{"formula": "tetragonal HoSe2", "sg": "P4/nmm", "case": "electrons", "xc": "r²SCAN + spin-orbit coupling", "remark": "The undoped crystal's own electrons and holes change the coefficient by 10 μV/K or more up to 10²¹ per cm³ at 300 K, up to 10²¹ at 600 K and up to 10²¹ at 900 K, and the second set's often at heavier doping and lower temperature too. Those values, of which some even have their sign reversed, hang on the overlap, and on giving electrons and holes the same relaxation time. r2SCAN can close a real gap", "Seebeck coefficient at 300 K (doping 1e+18 per cm³) [μV/K]": 0, "Seebeck coefficient at 300 K (doping 1e+19 per cm³) [μV/K]": 0, "Seebeck coefficient at 300 K (doping 1e+20 per cm³) [μV/K]": 0, "Seebeck coefficient at 300 K (doping 1e+21 per cm³) [μV/K]": 2}
{"formula": "hexagonal WZnN2", "sg": "P63/mmc", "case": "temp. 300 K", "xc": "r²SCAN", "lattice thermal conductivity (a) [W/(m K)]": 22, "lattice thermal conductivity (b) [W/(m K)]": 22, "lattice thermal conductivity (c) [W/(m K)]": 6.9}
{"formula": "tetragonal Ba2S3", "sg": "I41md", "xc": "r²SCAN+rVV10 and r²SCAN", "largest longitudinal e [C/m²]": 0.54, "largest longitudinal d [pC/N]": 20.8, "largest shear d [pC/N]": 52.2, "size of hydrostatic d [pC/N]": 3.5, "largest longitudinal g [mV m/N]": 153, "largest thickness coupling k2 [%]": 4.5}
{"formula": "rhombohedral GeSb2Te4", "sg": "R3m", "case": "holes", "xc": "r²SCAN + spin-orbit coupling", "remark": "The undoped crystal's own electrons and holes change the coefficient by 10 μV/K or more up to 10¹⁹ per cm³ at 300 K, up to 10²⁰ at 600 K and up to 10²⁰ at 900 K, and the second set's often at heavier doping and lower temperature too. Those values hang on the overlap, and on giving electrons and holes the same relaxation time. r2SCAN can close a real gap. HSE06 gives these bands no gap", "Seebeck coefficient at 300 K (doping 1e+18 per cm³) [μV/K]": 14, "Seebeck coefficient at 300 K (doping 1e+19 per cm³) [μV/K]": 23, "Seebeck coefficient at 300 K (doping 1e+20 per cm³) [μV/K]": 63, "Seebeck coefficient at 300 K (doping 1e+21 per cm³) [μV/K]": 19}
{"formula": "Ca3Ga2Sn2SiO12", "sg": "I41/acd", "case": "at 300 K", "xc": "r²SCAN", "frequency below which heat is carried (50%) [cm-1]": 62, "frequency below which heat is carried (90%) [cm-1]": 146}
{"formula": "K2Sb(CO3)(PO4)", "sg": "P21/m", "xc": "r²SCAN", "formation energy [eV per atom]": -1.99}
{"formula": "tetragonal Mg4As2O", "sg": "I4/mmm", "xc": "r²SCAN", "mean on site force constant (Mg) [N/m]": 95, "mean on site force constant (As) [N/m]": 112, "mean on site force constant (O) [N/m]": 153}
{"formula": "orthorhombic CuLa3O2S3", "sg": "Pnma", "xc": "r²SCAN", "rms displacement along one axis at 0 K (La) [Å]": 0.034, "rms displacement along one axis at 0 K (Cu) [Å]": 0.050, "rms displacement along one axis at 0 K (O) [Å]": 0.057, "rms displacement along one axis at 0 K (S) [Å]": 0.052}
{"formula": "kotulskite (PdTe)", "xc": "PBEsol + spin-orbit coupling", "resistivity rise at 300 K [% per K]": 0.34, "resistivity at 77 K [μΩ cm]": 5.7, "resistivity of 8nm wire along best of three axes at 300 K [μΩ cm]": 33, "current weighted mean free path at 300 K [nm]": 4.8, "Drude lifetime at 300 K [fs]": 5.8, "electronic thermal conductivity by Wiedemann Franz at 300 K [W/(m K)]": 27}
{"formula": "chalcopyrite SnCdP2", "case": "holes", "xc": "r²SCAN + spin-orbit coupling", "remark": "The undoped crystal's own electrons and holes change the coefficient by 10 μV/K or more up to 10¹⁸ per cm³ at 900 K, and the second set's often at heavier doping and lower temperature too. Those values hang on the gap, and on giving electrons and holes the same relaxation time. r2SCAN usually makes a gap too narrow. HSE06 gives these bands a gap of 1.24 eV", "highest power factor over relaxation time (300 K) [×10¹⁰ W/(m K² s)]": 12, "highest power factor over relaxation time (600 K) [×10¹⁰ W/(m K² s)]": 39, "highest power factor over relaxation time (900 K) [×10¹⁰ W/(m K² s)]": 69}
{"formula": "cubic HfTe3O8", "sg": "Ia-3", "xc": "r²SCAN", "energy above hull [meV/atom]": 0.0, "cohesive energy [eV/atom]": 4.76, "density [g/cm³]": 6.25, "formation energy with spin-orbit coupling [eV/atom]": -1.756}
{"formula": "monoclinic GaAgSeS", "sg": "Cc", "xc": "r²SCAN", "remark": "signs depend on the cell's orientation", "Pockels coefficient (r51) [pm/V]": 3.56, "Pockels coefficient (r42) [pm/V]": -3.41, "Pockels coefficient (r13) [pm/V]": 3.33, "Pockels coefficient (r23) [pm/V]": -3.26, "Pockels coefficient (r53) [pm/V]": 0.72, "Pockels coefficient (r31) [pm/V]": 0.54}
{"formula": "cementite-type Pd3Si", "case": "electrons", "xc": "r²SCAN + spin-orbit coupling", "remark": "The undoped crystal's own electrons and holes change the coefficient by 10 μV/K or more up to 10²¹ per cm³ at 300 K, up to 10²¹ at 600 K and up to 10²¹ at 900 K, and the second set's often at heavier doping and lower temperature too. Those values, of which some even have their sign reversed, hang on the overlap, and on giving electrons and holes the same relaxation time", "Seebeck coefficient at 600 K (doping 1e+18 per cm³) [μV/K]": -1, "Seebeck coefficient at 600 K (doping 1e+19 per cm³) [μV/K]": -1, "Seebeck coefficient at 600 K (doping 1e+20 per cm³) [μV/K]": -2, "Seebeck coefficient at 600 K (doping 1e+21 per cm³) [μV/K]": -6}
{"formula": "CaCrP2O7", "sg": "P-1", "case": "at 300 K", "xc": "r²SCAN+U", "frequency below which heat is carried in 100 nm grains (50%) [cm-1]": 88, "frequency below which heat is carried in 100 nm grains (90%) [cm-1]": 253}
{"formula": "TiRhBi", "sg": "F-43m", "xc": "r²SCAN", "highest phonon frequency [cm-1]": 257, "highest longitudinal phonon frequency at gamma [cm-1]": 251, "mean phonon frequency [cm-1]": 161, "Debye temperature of the mean phonon frequency [K]": 309, "widest phonon gap [cm-1]": 40, "zero point energy [meV/atom]": 30.0}
{"formula": "monoclinic Bi2WO10Te2", "sg": "C2/c", "xc": "r²SCAN+rVV10", "rms displacement along one axis at 0 K (Bi) [Å]": 0.032, "rms displacement along one axis at 0 K (W) [Å]": 0.029, "rms displacement along one axis at 0 K (Te) [Å]": 0.033, "rms displacement along one axis at 0 K (O) [Å]": 0.061}
{"formula": "SrPt5", "sg": "P6/mmm", "xc": "r²SCAN", "rms displacement along one axis at 0 K (Sr) [Å]": 0.044, "rms displacement along one axis at 0 K (Pt) [Å]": 0.030}
{"formula": "orthorhombic ZnHg2S3", "sg": "Cmc21", "case": "electrons", "xc": "r²SCAN + spin-orbit coupling", "remark": "The undoped crystal's own electrons and holes change the coefficient by 10 μV/K or more up to 10¹⁸ per cm³ at 900 K, and the second set's often at heavier doping and lower temperature too. Those values hang on the gap, and on giving electrons and holes the same relaxation time. r2SCAN usually makes a gap too narrow. HSE06 gives these bands a gap of 1.25 eV", "highest power factor over relaxation time (300 K) [×10¹⁰ W/(m K² s)]": 1.1, "highest power factor over relaxation time (600 K) [×10¹⁰ W/(m K² s)]": 3.1, "highest power factor over relaxation time (900 K) [×10¹⁰ W/(m K² s)]": 5.6}
{"formula": "triclinic Fe3(SO4)2(OH)5·2H2O", "sg": "P1", "xc": "r²SCAN+U+rVV10 and HSE06", "static dielectric constant": 8.4}
{"formula": "anatase HfO2", "case": "temp. 300 K", "xc": "r²SCAN", "median speed (heat carriers along the best direction) [km/s]": 2.2, "median lifetime (heat carriers along the best direction) [ps]": 11}
{"formula": "tetragonal AlPS4", "sg": "P-42c", "case": "electrons", "xc": "HSE06 + spin-orbit coupling", "Seebeck coefficient at 600 K (doping 1e+18 per cm³) [μV/K]": -623, "Seebeck coefficient at 600 K (doping 1e+19 per cm³) [μV/K]": -425, "Seebeck coefficient at 600 K (doping 1e+20 per cm³) [μV/K]": -233, "Seebeck coefficient at 600 K (doping 1e+21 per cm³) [μV/K]": -84}
{"formula": "monoclinic Rb2Ge2S5", "sg": "C2/c", "xc": "r²SCAN+rVV10", "mean phonon frequency (Rb) [cm-1]": 68, "mean phonon frequency (Ge) [cm-1]": 210, "mean phonon frequency (S) [cm-1]": 231}
{"formula": "Ca2BiCrO6", "sg": "Cmc21", "xc": "r²SCAN+U", "isochoric specific heat at 298 K [J/(g K)]": 0.451}
{"formula": "KP4N7", "sg": "Pnma", "xc": "r²SCAN", "static dielectric constant": 8.5}
{"formula": "rhombohedral CrCuF6", "sg": "R-3", "xc": "r²SCAN+U and HSE06", "strongest infrared line [cm-1]": 534, "strongest infrared line's intensity [km/mol]": 1198, "total infrared intensity [km/mol]": 2470, "highest polar longitudinal frequency [cm-1]": 604}
{"formula": "hexagonal K4P2O7", "sg": "P63/mmc", "xc": "r²SCAN", "remark": "has imaginary modes", "most imaginary phonon frequency [cm-1]": -131, "highest phonon frequency [cm-1]": 1179, "highest longitudinal phonon frequency at gamma [cm-1]": 1179}
{"formula": "rhombohedral IrNi2ZnO6", "sg": "R3", "case": "temp. 300 K", "xc": "r²SCAN+U", "median free path (heat carriers) [nm]": 52, "median speed (heat carriers) [km/s]": 3.0, "median lifetime (heat carriers) [ps]": 15}
{"formula": "rhombohedral Hf4C3", "sg": "R-3m", "xc": "r²SCAN", "states at Fermi level with spin-orbit coupling [per eV per atom]": 0.38, "cohesive energy with spin-orbit coupling [eV/atom]": 7.66}
{"formula": "monoclinic TmO2H2Cl", "sg": "P21/m", "xc": "r²SCAN+rVV10", "nearest neighbours (O–H) [Å]": 0.97, "nearest neighbours (Tm–O) [Å]": 2.27, "nearest neighbours (H–Cl) [Å]": 2.46}
{"formula": "hexagonal Eu4OBr6", "sg": "P63mc", "xc": "r²SCAN+rVV10", "isochoric specific heat at 298 K [J/(g K)]": 0.240}
{"formula": "monoclinic MgAsS3", "sg": "C2/m", "xc": "r²SCAN+rVV10", "highest phonon frequency [cm-1]": 459, "highest longitudinal phonon frequency at gamma [cm-1]": 452, "mean phonon frequency [cm-1]": 233, "Debye temperature of the mean phonon frequency [K]": 448, "widest phonon gap [cm-1]": 38, "zero point energy [meV/atom]": 43.4}
{"formula": "CaCr2O7", "sg": "P21", "xc": "r²SCAN", "mean on site force constant (Ca) [N/m]": 116, "mean on site force constant (Cr) [N/m]": 996, "mean on site force constant (O) [N/m]": 284}